Computed values

Task: estimate the transition-state theory on HSE06-D3(BJ)//r2SCAN+rVV10 with a CCSD(T) cluster correction result for the etch step (*Si)SiCl3 + Cl2(g) → *SiCl + SiCl4(g) (Cl2 breaking the last Si-Si back bond) on Si(111):H with one H per top Si (1.15 nm² cell) (remark: r2SCAN+rVV10 missed its lab check on barriers; a lower path may exist).
Answer: log10 of the rate of crossing the barrier in s⁻¹ (from the gas at 1 Torr, per free site, 25 °C) -20.9, log10 of the rate of crossing the barrier in s⁻¹ (from the gas at 1 Torr, per free site, 250 °C) -10.9, log10 of the rate of crossing the barrier in s⁻¹ (from the gas at 1 Torr, per free site, 600 °C) -5.5, log10 of the rate constant of crossing the barrier in s⁻¹ (from the adsorbed state, 25 °C) -15.0, log10 of the rate constant of crossing the barrier in s⁻¹ (from the adsorbed state, 250 °C) -3.4 and log10 of the rate constant of crossing the barrier in s⁻¹ (from the adsorbed state, 600 °C) 2.8

Task: estimate the transition-state theory on HSE06-D3(BJ)//r2SCAN+rVV10 with a ωB97M-V cluster correction result for the etch step (*Ge)(*Si)SiCl2 + HCl(g) → (*Si)SiCl3 + *GeH (HCl breaking the Si-Ge back bond; once the site has reacted with 1 HCl) on Si₀.₅Ge₀.₅(100)-(2×1), with one Cl on each dimer atom (1.22 nm² cell) (remark: r2SCAN+rVV10 missed its lab check on barriers; includes the strain of a crowded layer; one random arrangement of the alloy).
Answer: log10 of the rate of crossing the barrier in s⁻¹ (from the gas at 1 Torr, per free site, 25 °C) -28.1, log10 of the rate of crossing the barrier in s⁻¹ (from the gas at 1 Torr, per free site, 250 °C) -15.0, log10 of the rate of crossing the barrier in s⁻¹ (from the gas at 1 Torr, per free site, 600 °C) -7.9, log10 of the rate constant of crossing the barrier in s⁻¹ (from the adsorbed state, 25 °C) -21.8 and log10 of the rate constant of crossing the barrier in s⁻¹ (from the adsorbed state, 250 °C) -7.8

Task: estimate the transition-state theory on ωB97M-V//r2SCAN+rVV10 result for the reaction O-H* + SiMe3Cl → O-SiMe2Cl* + CH4 (first ligand exchange) on α-cristobalite SiO2(101) with 4.9 single silanols per nm² (1.63 nm² cell) (remark: r2SCAN+rVV10 missed its lab check on barriers; a lower path may exist; other bonds change too).
Answer: log10 of the rate of crossing the barrier in s⁻¹ (from the gas at 1 Torr, per free site, 100 °C) -18.9, log10 of the rate of crossing the barrier in s⁻¹ (from the gas at 1 Torr, per free site, 200 °C) -14.8, log10 of the rate of crossing the barrier in s⁻¹ (from the gas at 1 Torr, per free site, 300 °C) -12.1, log10 of the rate of crossing the barrier in s⁻¹ (from the gas at 1 Torr, per free site, 400 °C) -10.2, log10 of the rate constant of crossing the barrier in s⁻¹ (from the adsorbed state, 100 °C) -13.8 and log10 of the rate constant of crossing the barrier in s⁻¹ (from the adsorbed state, 200 °C) -8.4

Task: estimate the transition-state theory on rev-vdW-DF2//r2SCAN+rVV10 result for the reaction Ge-H* + AlMe3 → Ge-AlMe2* + CH4 (ligand exchange on a hydrogen-ended surface) on H-passivated Ge(100)-(2×1), each dimer atom bonded to one H (1.28 nm² cell) (remark: not checked against measurements).
Answer: log10 of the rate of crossing the barrier in s⁻¹ (from the gas at 1 Torr, per free site, 100 °C) -3.4, log10 of the rate of crossing the barrier in s⁻¹ (from the gas at 1 Torr, per free site, 200 °C) -2.6, log10 of the rate of crossing the barrier in s⁻¹ (from the gas at 1 Torr, per free site, 300 °C) -2.0, log10 of the rate of crossing the barrier in s⁻¹ (from the gas at 1 Torr, per free site, 400 °C) -1.6, log10 of the rate constant of crossing the barrier in s⁻¹ (from the adsorbed state, 100 °C) 3.1 and log10 of the rate constant of crossing the barrier in s⁻¹ (from the adsorbed state, 200 °C) 5.2

Q: What does transition-state theory on rev-vdW-DF2//r2SCAN+rVV10 give for the etch step (*C)3Si(OH) + HF(g) → (*C)3SiF + H2O(g) (HF replacing OH) on OH-terminated 4H-SiC(0001) (one OH per surface Si atom) (0.98 nm² cell) (remark: r2SCAN+rVV10 missed its lab check on barriers; on the hexagonally stacked one of this polytype's two terraces)?
A: The log10 of the rate of crossing the barrier in s⁻¹ (from the gas at 1 Torr, per free site, 25 °C) is -16.1, the log10 of the rate of crossing the barrier in s⁻¹ (from the gas at 1 Torr, per free site, 250 °C) is -8.4, the log10 of the rate of crossing the barrier in s⁻¹ (from the gas at 1 Torr, per free site, 600 °C) is -4.3, the log10 of the rate constant of crossing the barrier in s⁻¹ (from the adsorbed state, 25 °C) is -13.5, the log10 of the rate constant of crossing the barrier in s⁻¹ (from the adsorbed state, 250 °C) is -2.5 and the log10 of the rate constant of crossing the barrier in s⁻¹ (from the adsorbed state, 600 °C) is 3.3.